Q: What does PBE give for a (110)-oriented CsCl-type cobalt monosilicide surface (space group Pm-3m, no. 221) (11.7-Å-thick slab)?
A: The magnetic moment is 0.23 μB/atom.